Calculations on Fe on Al's site in alpha-Al2O3 [R-3c] (charge +2, spin 3/2, about C3 symmetry) with DD-PBE0 on HSE06 geometries yield a total aluminum spin population of 0.03 electrons, a total iron spin population of 3.03 electrons and a total oxygen spin population of -0.07 electrons.
With DD-PBE0 on HSE06 geometries, we obtain for an arsenic-for-nitrogen substitution (As(N)) in wurtzite AlN [P63mc] (S = 1/2 center, net charge +1, symmetry ~C3v) a total aluminum spin population of 0.15 electrons, a total arsenic spin population of 0.50 electrons and a total nitrogen spin population of 0.36 electrons.
Calculations on the aluminum–carbon complex (Al(Si)–C(Si)) in α-quartz SiO2 [P3221] (charge state +1, total spin 1, approximate point group C1) with HSE06 hybrid DFT yield a total aluminum spin population of -0.01 electrons, a total carbon spin population of 0.00 electrons, a total oxygen spin population of 2.03 electrons and a total silicon spin population of -0.02 electrons.